First-principles data

Calculations on the B interstitial in alpha-quartz silica (charge +1, atom: B with 3 O at 1.31 to 1.52 Å, part of the defect) with r²SCAN (remark: the vacancy's electrons may be shared out unevenly) yield a ground-state Bader charge of B of 2.37 e.
With r²SCAN, we obtain for a Si-for-B substitution neighboring a N monovacancy in c-boron nitride (charge +2, atom: B with 3 N at 1.49 to 1.50 Å, 1.8 Å from the defect) (remark: the vacancy's electrons may be shared out unevenly) a ground-state Bader charge of B of 2.03 e and a shift in the QTAIM atomic charge of B from its value in the defect-free crystal of -0.16 e.
Calculations on B migration by the interstitial mechanism in TaC (Fm-3m) (at the highest saddle for diffusion in three dimensions, B next to 2 C) with r²SCAN yield a Bader charge on B of 1.03 e and a B Bader volume of 4.0 Å³.
With r²SCAN, we obtain for B on C's site at the coherent twin boundary on (111) in silicon carbide (F-43m) (a rotation twin, charge -1) a Q_Bader(B), site nearest the fault plane of -2.92 e, a shortest interatomic distance from B at the site adjacent to the fault plane (closest site) of 1.905 Å, a Bader charge on B in the bulk-like region far from the fault of -2.93 e and a nearest-neighbor distance of B far from the fault of 1.907 Å.
Calculations on B trapped at a vacancy of Si in ruthenium monosilicide (Pm-3m) (B next to 4 Ru and 1 Si) with r²SCAN yield a Bader charge on B of -0.15 e and a B Bader volume of 8.3 Å³.
Calculations on a B atom (bonded to 3 H, and to O of the surface) of intact adsorbed BH3 on Si(100)-(2×1), with one OH and one H on each dimer, and every OH on the same side of the row (coverage 0.85 per nm²) with r2SCAN on r2SCAN+rVV10 geometries yield a Bader charge on B in the ground state of 1.88 e, a net Bader charge of the core-ionized boron atom, core-hole charge included of 0.22 e and an adsorbate's uptake of Bader electrons in response to core ionisation (overstates the charge transfer) of 0.37.
With r2SCAN on r2SCAN+rVV10 geometries, we obtain for a B atom (in BCl2; bonded to 2 Cl, and to 3 Ru of the surface) of reacted BCl3 (split into BCl2 (on Ru) and Cl (on Ru)) on bare Ru(0001) (coverage 0.99 per nm²) (remark: other products may be lower) a Bader charge on B in the ground state of 0.90 e, a net Bader charge of the core-ionized boron atom, core-hole charge included of -0.13 e and an adsorbate's uptake of Bader electrons in response to core ionisation (overstates the charge transfer) of 1.29.
Calculations on a B atom (bonded to 3 Cl, and to N of the surface) of intact adsorbed BCl3 on bare β-Si3N4(0001) (coverage 0.67 per nm²) with r2SCAN on r2SCAN+rVV10 geometries (remark: the surface is metastable, as it has a lower form; at best metastable, as a reacted form is lower; less sure, as electrons probably drifted into a level that the hole pulls down) yield a net Bader charge of the core-ionized boron atom, core-hole charge included of 0.71 e and an adsorbate's uptake of Bader electrons in response to core ionisation (overstates the charge transfer) of 0.77.
Calculations on B on In's site at the I2 stacking fault on (0001) in indium nitride (P6_3mc) (charge 0) with r²SCAN yield a Q_Bader(B), site nearest the fault plane of 2.15 e, a shortest interatomic distance from B at the site adjacent to the fault plane (closest site) of 1.673 Å, a Bader charge on B in the bulk-like region far from the fault of 2.22 e, a nearest-neighbor distance of B far from the fault of 1.546 Å and a relaxation volume at a bulk-like site far from the fault plane of -18.7 Å³.
Calculations on a B atom (bonded to 3 Br, and to 3 Cu of the surface) of intact adsorbed BBr3 on clean Cu(111) surface (coverage 1.14 per nm²) with r2SCAN on r2SCAN+rVV10 geometries (remark: at best metastable, as a reacted form is lower) yield a Bader charge on B in the ground state of 0.85 e, a net Bader charge of the core-ionized boron atom, core-hole charge included of -0.24 e and an adsorbate's uptake of Bader electrons in response to core ionisation (overstates the charge transfer) of 0.97.
With r2SCAN (VASP), we obtain for B on Al's site at the intrinsic stacking fault on (111) in AlN (F-43m) (charge 0) a Q_Bader(B), site nearest the fault plane of 2.2 e, a minimum B–N separation for the site nearest the fault plane of 1.647 Å, a B off-site displacement (site nearest the fault plane) of 0.03 Å, a Bader charge on B in the bulk-like region far from the fault of 2.2 e, a smallest boron–nitrogen separation well away from the fault of 1.681 Å and an off-center displacement of B far from the fault of 0.00 Å.
Calculations on B trapped at a vacancy in rhodium (Fm-3m) (B next to 5 Rh) with r²SCAN yield a Bader charge on B of 0.31 e and a B Bader volume of 7.8 Å³.
Calculations on B on C's site at the coherent twin boundary on (111) in C (Fd-3m) (charge 0, with its carrier, as in a heavily doped crystal) with r²SCAN yield a Q_Bader(B), site nearest the fault plane of 1.98 e, a shortest interatomic distance from B at the site adjacent to the fault plane (closest site) of 1.588 Å, a Bader charge on B in the bulk-like region far from the fault of 1.99 e, a nearest-neighbor distance of B far from the fault of 1.576 Å and a relaxation volume at a bulk-like site far from the fault plane of 1.8 Å³.
With r2SCAN on r2SCAN+rVV10 geometries, we obtain for a B atom (bonded to 3 Cl, and to O of the surface) of intact adsorbed BCl3 on amorphous Al2O3 with 7.2 OH per nm² (coverage 0.90 per nm²) (remark: one small patch, and a learned potential made the glass; the surface is metastable, as it has a lower form; a bond of the surface opens) a Bader charge on B in the ground state of 2.12 e, a net Bader charge of the core-ionized boron atom, core-hole charge included of 0.94 e and an adsorbate's uptake of Bader electrons in response to core ionisation (overstates the charge transfer) of 0.37.
Calculations on B trapped at a vacancy of Co in cobalt aluminide (Pm-3m) (B next to 8 Al and 6 Co) with r²SCAN (remark: run without spin, though r2SCAN would give the crystal moments) yield a Bader charge on B of -1.79 e and a B Bader volume of 15.2 Å³.
Calculations on the B interstitial in AlOs (Pm-3m) (most stable site, B next to 2 Al and 4 Os) with r²SCAN yield a Bader charge on B of -0.92 e and a B Bader volume of 8.5 Å³.